{"compound": "La2OSe2", "space_group": "P2_1/c", "method": "Boltzmann equation in r2SCAN+rVV10", "off-diagonal share of the lattice thermal conductivity at room temperature from r2SCAN Boltzmann transport [%]": 8.76, "max-to-min anisotropy ratio of the phonon thermal conductivity at room temperature from r²SCAN BTE calculations": 1.37, "lowest principal lattice thermal conductivity at room temperature from the phonon Boltzmann equation with r2SCAN force constants [W/mK]": 2.10, "mean relative spectral width of the phonon modes at room temperature from Boltzmann transport theory at the r²SCAN level [%]": 1.80, "directionally averaged lattice thermal conductivity κ_L at room temperature from the r2SCAN phonon BTE [W/mK]": 2.57}
{"compound": "AgCd2AlTe4", "space_group": "I-42m", "method": "Boltzmann equation in r2SCAN", "off-diagonal share of the lattice thermal conductivity at room temperature from r2SCAN Boltzmann transport [%]": 3.54, "max-to-min anisotropy ratio of the phonon thermal conductivity at room temperature from r²SCAN BTE calculations": 1.02, "lowest directional κ_L at room temperature (r2SCAN) [W/mK]": 2.30, "mean relative spectral width of the phonon modes at room temperature from Boltzmann transport theory at the r²SCAN level [%]": 2.52, "directionally averaged lattice thermal conductivity κ_L at room temperature from the r2SCAN phonon BTE [W/mK]": 2.32}
{"compound": "ordered CuInSe1.5S0.5", "space_group": "C2", "method": "Boltzmann equation in r2SCAN", "off-diagonal share of the lattice thermal conductivity at room temperature from r2SCAN Boltzmann transport [%]": 1.67, "max-to-min anisotropy ratio of the phonon thermal conductivity at room temperature from r²SCAN BTE calculations": 1.12, "lowest principal lattice thermal conductivity at room temperature from the phonon Boltzmann equation with r2SCAN force constants [W/mK]": 6.01, "mean relative spectral width of the phonon modes at room temperature from Boltzmann transport theory at the r²SCAN level [%]": 3.15, "directionally averaged lattice thermal conductivity κ_L at room temperature from the r2SCAN phonon BTE [W/mK]": 6.35}
{"compound": "Ba2Sr2As2O", "space_group": "I4/mmm", "method": "Boltzmann equation in r2SCAN+rVV10", "off-diagonal share of the lattice thermal conductivity at room temperature from r2SCAN Boltzmann transport [%]": 8.64, "max-to-min anisotropy ratio of the phonon thermal conductivity at room temperature from r²SCAN BTE calculations": 1.41, "lowest principal lattice thermal conductivity at room temperature from the phonon Boltzmann equation with r2SCAN force constants [W/mK]": 1.39, "mean relative spectral width of the phonon modes at room temperature from Boltzmann transport theory at the r²SCAN level [%]": 4.69, "average lattice thermal conductivity at room temperature (r2SCAN+rVV10) [W/mK]": 1.77}